{"compound": "(11-20)-oriented rhombohedral BeGePAs surface", "space_group": "R3m", "system": "9.5 Å thick layer", "method": "LDA", "VBM depth below vacuum [eV]": 5.3}
{"compound": "Ga3AlN4", "space_group": "P3m1", "system": "(11-20) surface, 6.3 Å film", "method": "PBE0@PBE", "VBM depth below vacuum [eV]": 7.1}
{"compound": "(0 0 1)-oriented rock-salt BaSe surface", "space_group": "Fm-3m", "system": "9.9 Å thick layer", "method": "PBEsol", "VBM depth below vacuum [eV]": 4.3, "experimental value": "BaSe (cubic, Fm-3m): ionisation energy 4.7 eV (298 K, photoelectric threshold)"}
{"compound": "trigonal SnSSe", "space_group": "P3m1", "system": "2D sheet, 2L", "method": "LDA", "remark": "doubtful", "VBM depth below vacuum [eV]": 6.5}
{"compound": "(0 1 0)-oriented monoclinic CaPbF4 surface", "space_group": "P21/m", "system": "5.6 Å thick layer", "method": "PBEsol", "VBM depth below vacuum [eV]": 6.3}
{"compound": "(11-20)-oriented rhombohedral CdHgSTe surface", "space_group": "R3m", "system": "6.7 Å thick layer", "method": "PBE", "VBM depth below vacuum [eV]": 5.4}
{"compound": "(1 0 0)-oriented orthorhombic Ga4AlSb5 surface", "space_group": "Imm2", "system": "8.7 Å thick layer", "method": "HSE06", "VBM depth below vacuum [eV]": 5.0}
{"compound": "monoclinic BiSb5Se3Te6", "space_group": "Cm", "system": "2D sheet, layer number N = 1", "method": "HSE06@PBE", "VBM depth below vacuum [eV]": 5.2}